First-principles data

- La3Bi6SbAs2 (C2/m, #12), -0.5% biaxial strain in the (010) plane: r2SCAN d_max from As to its first coordination shell 3.610 angstrom, perpendicular strain ε⊥ along the (010) normal 0.318 %
- Ga3AlN3As (Pm, #6), -1.2% biaxial strain in the (001) plane: r2SCAN d_max from As to its first coordination shell 2.331 angstrom, perpendicular strain ε⊥ along the (001) normal 0.900 %